| Crystal | Case | Method | Remark | Result |
|---|---|---|---|---|
| pristine (0001) facet of α-phase Al2O3 | surface Al atom (bonded to 3 O, and to Cl of the adsorbate; 0.3 Å above the adsorbate-free surface's top heavy atom) beside intact adsorbed SiH3Cl, surface coverage 0.73 nm⁻² | r2SCAN ΔSCF on r2SCAN+rVV10 geometries | its lab check passed, but had no case like this; partly dissociated, with a bond stretched by over 18%; its calibration, in a metal, may not carry over; at best metastable, as a reacted form is lower; a bond of the surface opens | Al 2p3/2 BE (vs. E_vac of the adsorbate-free surface, one-point calibration to experiment) 78.40 eV |
| clean AlN(10-10) slab | surface Al atom (bonded to 3 N, and to N of the adsorbate; 0.1 Å above the adsorbate-free surface's top heavy atom; one of 2 alike) beside intact adsorbed Hf(NEtMe)4, surface coverage 0.59 nm⁻² | r2SCAN ΔSCF on r2SCAN+rVV10 geometries | its lab check passed, but had no case like this; partly dissociated, with a bond stretched by over 18%; its calibration, in a metal, may not carry over; at best metastable, as a reacted form is lower | Al 2p3/2 BE (vs. E_vac of the adsorbate-free surface, one-point calibration to experiment) 77.36 eV |
| bare Al(111) | surface Al atom (bonded to 6 Al, and to F of the adsorbate; 0.4 Å above the adsorbate-free surface's top heavy atom; one of 2 alike) beside reacted XeF2 (split into Xe (with no bond to the surface) and 2 × F (on Al)), coverage 0.91 per nm² | r2SCAN ΔSCF on r2SCAN+rVV10 geometries | its lab check passed, but had no case like this; other products may be lower | EB(Al 2p3/2) (EF = 0, calibrated to one experimental line) 72.94 eV; XPS chemical shift of Al 2p3/2 from the substrate component 0.29 eV; initial-state contribution to the Al 2p3/2 core-level shift relative to the substrate peak 0.02 eV; Al 2p3/2 final-state shift vs. the substrate line 0.27 eV |